First-principles data

## substitutional Pd on the Ti site in amorphous Ti42Si8N50, arithmetic mean over sites
PBEsol on r2SCAN geometries results
remark: not checked against measurements; a learned potential made the glass; some hops differ from the host atom's; only 2 sites gave a value; sites were chosen for an easy hop of the host's atom
binding energy to a neighbouring Ti vacancy (positive if they attract): -0.16 eV